compound, symmetry, case, functional, remark, bulk modulus B_0 [GPa], experiment
AlCu₂Rh, No. 25, -, r2SCAN, -, 170, -
AgCu₃Ge₄Zr₂, No. 21, -, PET-OMAD-S (machine-learned potential), -, 123, -
Nb₂ReS₈W, No. 25, using the Nb₂WReSe₈ cell parameters, rVV10, -, 23, -
SrCa2PbTe4, P2/m, -, SevenNet-l3i5 (machine-learned potential), -, 33, -
AlMnNbRh, No. 216, -, r2SCAN, -, 223, -
N₂Zn₃, No. 69, -, PET-MAD-S 1.6 (machine-learned potential), -, 143, -
AlLiSe₄Zn₂, No. 82, -, PBEsol, -, 53, -
Sb₂Te₃, No. 43, -, PET-OMat-S (machine-learned potential), doubtful: it relaxed to a cell whose proportions differ from the given one's by over 8%, 16, Sb2Te3 (R-3m): bulk modulus = 44.8 GPa (single crystal)
In₅RuSc, No. 123, -, PET-OMat-S (machine-learned potential), -, 74, -
OsTa₃, No. 223, -, PBEsol, -, 268, -
PZnZr₃, No. 63, using the Zr₃SiP cell parameters, PET-MAD-S 1.6 (machine-learned potential), doubtful: it relaxed to a cell whose proportions differ from the given one's by over 8%, 124, -
Hf₃NiO, No. 63, using the Hf₃NiN cell parameters, r2SCAN, -, 176, -
ClGaS, No. 160, -, r2SCAN+D3(BJ), -, 30, -
ZnCdTe2, P-4m2, -, MACE-MPA-0 (machine-learned potential), -, 40, -
wurtzite GaSb, No. 186, -, PBEsol, -, 51, "GaSb (zincblende, F-43m): bulk modulus = 57 GPa"
Ba₂Li₃NiSi₂, No. 156, -, PBEsol, -, 39, -
Al₄La₂Li₃Mg, No. 115, -, PBEsol, -, 46, -
Al₄Co₂CuNi, No. 38, -, PBEsol, -, 172, -
ordered Cd₀.₂₅Hg₀.₇₅S₀.₂₅Te₀.₇₅, No. 38, using the MgHg₃STe₃ cell parameters, PBEsol, -, 46, -
Ca₂HfIr₄Sc₃, No. 21, -, MACE-MPA-0 (machine-learned potential), -, 87, -
Zr3Te2Se, R32, -, PBEsol, -, 111, -
NSnTi₃, No. 63, -, PBEsol, -, 151, -
NbIr2, Fd-3m, -, r2SCAN, -, 303, -
AgCu₇, No. 225, using the Pd₇Ag cell parameters, HSE06, -, 39, -